First-principles data

According to DFT-HSE06, a (001)-oriented surface of Ag$_{2}$Zn$_{8}$Ga (C2/m, no. 12) (thickness t = 6.3 Å) has a calculated electronic band gap of 0.00 eV.